First-principles data

Crystal & Symmetry & System & Theory & Remark & Result & observed \\
\hline
(100) tetragonal zirconium titanate surface & I$\bar{4}$m2 & 7.7 Å thick layer & DFT-LDA & - & valence band maximum below the vacuum level 7.08 eV & - \\
CuAl2 & Cmmm & neutral Cu vacancy, 36-atom cell & DFT (PBEsol) & - & average outward displacement of the defect's nearest neighbors -0.010 angstrom; largest displacement magnitude among host-lattice atoms 0.084 angstrom & - \\
orthorhombic AgRbB$_{2}$F$_{8}$ & Amm2 & - & PET-MAD-S 1.6+D3(BJ) (machine-learned potential) & - & maximum phonon frequency at Γ (simulation cell) 1075 1/cm & - \\
(010) orthorhombic GaPtCa surface & Pnma & 8.8 Å thick layer & DFT (PBEsol) & - & mean density of states in a window of roughly ±0.2 eV centred on E$_{F}$ 0.558 states/eV per atom & - \\
(110) cubic magnesium telluride surface & Fm$\bar{3}$m & 12.5 Å thick layer & PBEsol+D3(BJ) & - & EA 4.21 eV & - \\
(10$\bar{1}$0) hexagonal W$_{2}$TaN$_{3}$ surface & P$\bar{6}$2c & 4.3 Å thick layer & DFT (PBEsol) & - & mean density of states in a window of roughly ±0.2 eV centred on E$_{F}$ 0.515 states/eV per atom & - \\
diamond-cubic germanium & - & neutral lattice vacancy, 54-atom host supercell, chemical potentials taken from the elemental phases & PW91 & doubtful: it includes the strain energy of another functional's geometry & E$_{form}$ 1.54 eV & Ge (Fd-3m): vacancy formation energy 2 eV (from quenched-in acceptor attributed to vacancy, quenching) \\
Zn5S2SeTe2 & Imm2 & - & DFT (PBE) & - & frequency of the lowest Γ-point optical mode (negative values denote imaginary frequencies) 41.46 1/cm & - \\
monoclinic Cd$_{6}$SSe$_{2}$Te$_{3}$ & Cm & - & PBE+D3(BJ) & - & harmonic average of the effective mass of holes over crystal directions 0.177 m_e & - \\
TaWO4 & Pmmm & - & rSCAN & - & mean density of states in a window of roughly ±0.4 eV centred on E$_{F}$ 0.392 states/eV per atom & - \\
trigonal W$_{2}$SSe$_{3}$ & P3m1 & Bi on the S site, 1 out of 4 & PET-OMat-S+D3(BJ) (machine-learned potential) & - & substitution energy E$_{sub}$ 2.53 eV & - \\
aluminum nitride & - & Si on the Al site in a sheet, 1 out of 16 & DFT (PBE) & doubtful: it includes the strain energy of another functional's geometry & substitution energy E$_{sub}$ 1.50 eV & - \\
monoclinic Te$_{2}$Se & C2 & - & HSE03 & - & calculated E$_{g}$ (direct) 0.404 eV & - \\
cubic diamond (carbon) & - & (110) surface, slab thickness 3.8 Å, H-passivated & r2SCAN+D3(BJ)-ATM & - & EA 0.70 eV & - \\
(100) orthorhombic nickel monosilicide surface & Pmmn & 7.4 Å thick layer & PET-OMat-S (machine-learned potential) & - & surface formation energy 1.62 J/m2 & - \\
trigonal Ga$_{3}$InTe$_{2}$Se$_{2}$ & P3m1 & Sn on the In site, doped with 25% tin & PBE0 & - & calculated largest energy gap near the Fermi level 0.353 eV; calculated HOMO-LUMO energy gap ΔE$_{HL}$ 0.000 eV & - \\